First-principles data

Compound	System	Theory	Remark	Result
isolated slab of 5 cation layers cleaved from bulk Fm-3m fluorite CeO$_2$ parallel to (111)	each face with 3 O exchanged for NH per 51 Å²	one-shot HSE06 on r2SCAN+rVV10 orbitals and geometries	not checked against measurements; sensitive to the arrangement of H; one-shot gaps come out too wide in this compound; the k-mesh can miss a band edge	electron affinity averaged over both surfaces 1.85 eV; computed energy band gap (counting any surface states) 3.78 eV
isolated slab with 4 metal-atom layers built from bulk ferroelectric Pca21 Hf$_{0.5}$Zr$_{0.5}$O$_2$ in the (101) orientation	polarization along c, alternating Hf and Zr planes, 1×2 supercell, 1 O²⁻ moved from the negative to the positive surface per 74 Å² cell	one-shot HSE06 on r2SCAN+rVV10 orbitals and geometries	not checked against measurements; it may have no barrier to the lower form; only metastable; the k-mesh can miss a band edge	electron affinity χ of the positively poled surface, referenced to the bulk conduction band minimum 1.97 eV; E$_{vac}$ − E$_{CBM}$(bulk) at the negative polar face 1.95 eV
slab model of the monoclinic ZrO$_2$ ($\bar{1}$01) surface (P21/c, free-standing, 8 cation layers)	H$_2$O coverage of 5 per 35 Å² on each side	one-shot HSE06 on r2SCAN+rVV10 orbitals and geometries	not checked against measurements; some molecules are loosely bound and turn easily; sensitive to the arrangement of H; the k-mesh can miss a band edge	electron affinity averaged over both surfaces 1.44 eV
freestanding (001)-oriented tetragonal HfO$_2$ (P42/nmc) thin film with a thickness of 8 cation layers	each surface loses 2 O per 25 Å² cell and gains 2 F per O lost, hkl referred to a 3.6 × 3.6 × 5.2 Å cell	one-shot HSE06 on r2SCAN+rVV10 orbitals and geometries	not checked against measurements; it may have no barrier to the lower form; only metastable; the k-mesh can miss a band edge	electron affinity from the bulk CBM, averaged over both surfaces 3.14 eV